Computed values

Crystal & Symmetry & Functional & Result \\
\hline
HfN$_3$Ti$_2$ & #12 & PBE+SOC & computed E$_{gap}$ 0.00 eV \\
Ga$_6$PSb$_5$ & #8 & DFT-r2SCAN & formation enthalpy -0.23 eV/atom \\
AlO$_4$Ta & #119 & DFT-PBE & formation enthalpy -2.88 eV/atom \\
AsGaInN & #156 & HSEsol & computed E$_{gap}$ 0.00 eV \\